Computed values

- substitutional Ge on the W site in amorphous W2C, averaged over sites: r2SCAN (remark: not checked against measurements; a learned potential made the glass; only 2 sites gave a value; sites were chosen for an easy hop of the host's atom) barrier to hop into a neighbouring W vacancy 0.59 eV
- substitutional Sn on the W site in amorphous WSi2, averaged over sites: PBEsol on r2SCAN geometries (remark: not checked against measurements; a learned potential made the glass; sites were chosen for an easy hop of the host's atom) barrier to hop into a neighbouring W vacancy 0.73 eV
- substitutional Sb on the W site in amorphous W64B20N16, averaged over sites: r2SCAN (remark: not checked against measurements; a learned potential made the glass; other atoms move most in some hops; some hops don't start from their lowest state; only 2 sites gave a value; sites were chosen for an easy hop of the host's atom) barrier to hop into a neighbouring W vacancy 0.20 eV
- substitutional Zr on the W site in amorphous W64B20N16, averaged over sites: r2SCAN (remark: not checked against measurements; a learned potential made the glass; other atoms move most in some hops; some hops end in hardly any well; sites were chosen for an easy hop of the host's atom) barrier to hop into a neighbouring W vacancy 0.55 eV
- substitutional Pd on the W site in amorphous W50Si20N30, averaged over sites: PBEsol on r2SCAN geometries (remark: not checked against measurements; a learned potential made the glass; only 2 sites gave a value; sites were chosen for an easy hop of the host's atom) barrier to hop into a neighbouring W vacancy 0.58 eV